[DD-RSH-CAM] MgZnSe2 in P-4m2, Cd on Mg's site, an ordered alloy (remark: a charge may not be stable; a further charge may be stable): most positive thermodynamically stable charge state = 2 e, lower end of the stable charge-state range = 0.00 e
[ωB97X-D3(BJ)] gaseous WOCl4(py)⁻, doublet, anion of: tetrachlorooxo(pyridine)tungsten: W–O separation = 1.676 Å, center–ligand internuclear distance R(W–Cl) = 2.383 Å, W–N separation = 2.508 Å, θ_min(Cl–W–Cl) = 88 °, largest chlorine–tungsten–chlorine bond angle = 160 °, ∠Cl–W–N = 80 °
[r2SCAN+rVV10] fluorinated rutile SnO2(110), with 9.3 F per nm², reaction SnH3* + F* + SiH4(g) → SnH4* + SiH3F(g) at a top Sn atom (originally bonded to 5 O and 1 F), 1.29 nm² cell (remark: not checked against measurements; a state may be metastable; sensitive to the slab's thickness; the last uptake includes an O atom's return to its site): reaction energy ΔE for taking up the ligand = -0.01 eV
[CCSD(T)//ωB97X-D3(BJ)] gas-phase dissociative ionization e⁻ + GeCl2(SMe2) → GeCl2 + Me2S⁺ + 2 e⁻ (remark: not checked against measurements): thermodynamic threshold energy at 0 K = 9.43 eV
[PBEsol on r2SCAN geometries] titanium aluminum carbide (Ti2AlC) in P6_3/mmc, migration of the magnesium interstitial (remark: not checked against measurements): migration energy in the (001) plane = 0.19 eV, Em (3D), upper bound = 7.46 eV, highest saddle-point energy along the Mg diffusion path relative to bulk Mg = 2.15 eV
[harmonic transition-state theory on r2SCAN+rVV10//rev-vdW-DF2] the reaction HCOOH* → HCO* + OH* on Mo(321) precovered with 9.0 CO per nm², 1.11 nm² cell (remark: the same calculation in rev-vdW-DF2 missed its lab check on clean surfaces' barriers; the layer rearranges into a higher form than its reference, and a lower one may exist; the layer has a lower arrangement that the search missed; the barrier may be too high, as the path starts above the reactants' lowest state; the search may have missed a lower arrangement of the layer): 300 °C reverse rate constant per site at unit coverages, log10(k/s⁻¹) = -1.9
[PBEsol ΔSCF on HSE06 geometries] amorphous Al2O3 with an amorphous HfO2 overlayer, O atom (bonded to 3 Al at 1.77 to 1.83 Å; 2.4 Å from the defect's centre; 3.8 Å into the amorphous Al2O3 from the interface) at an O vacancy (charge +2; 3.1 Å into the amorphous Al2O3 from the interface) in a stack (remark: atoms' shifts narrowly missed their lab check; one small model of the interface; atoms move off their sites; the defect has rebonded away from its first site): ΔBE (O 1s, same atom, with defect minus without) = 1.08 eV, O 1s ΔBE, initial-state part (with defect minus without, same atom) = 1.07 eV, screening part of the defect-induced O 1s core-level shift (same atom, with vs. without the defect) = 0.01 eV
[DD-r2SCAN + one-dimensional multiphonon theory with HSE06 coupling] alpha-quartz GeO2 in P3121, vacancy of O, net spin 1 μB at charge +1 and 0 μB at charge 0, in a metastable form at charge 0 (remark: one charge is never the lowest (negative U); such values missed their lab check badly, and real capture can be far faster): direct nonradiative multiphonon electron capture cross section at T = 300 K, initial charge state +1 = 4.9e-16 cm²
[ωB97M-V without VV10//ωB97X-D3(BJ)] gaseous NbCl5(NHMe2), name: pentachloro(dimethylamine)niobium (remark: not checked against measurements): isotropic static electronic polarizability = 23.2 Å^3
[r²SCAN] am-In2O3, In atom (with a share of the trapped electrons; neighbours O at 2.08, 2.20, 2.23 and 2.27 Å; nearest metal In at 3.09 Å; 1.98 Å from the defect) at an O vacancy (charge 0; the missing O was bonded to 4 In; nearest metals In at 1.7 Å, In at 2.0 Å, In at 2.3 Å, In at 2.7 Å and In at 3.4 Å) (remark: such values missed their lab check, which had only other elements; a learned potential made the glass): QCC C_Q for In-115 = -135 MHz, EFG asymmetry parameter η = 0.80
[optB88-vdW//rev-vdW-DF2] Si2H6* → SiH3SiH2* + H* on Co/Si-terminated CoSi(100) with 1.9 EtCp/nm² preadsorbed, A = 1.56 nm² (remark: not checked against measurements; it may split as it lands): ΔrE for separately adsorbed species = -0.28 eV
[r2SCAN+rVV10] pristine GaN(10-10), surface N atom (bonded to 3 Ga, and to Si of the adsorbate; 0.2 Å above the adsorbate-free surface's top heavy atom) beside reacted SiHCl3 (split into Cl2HSi (on Ga and N) and Cl (on Ga)), surface coverage 1.01 nm⁻² (remark: other products may be lower): length of the shortest nitrogen–gallium bond = 2.01 Å, largest bond length d(N–Ga) = 2.02 Å, interatomic distance of the N-Si bond (substrate to adsorbate) = 1.72 Å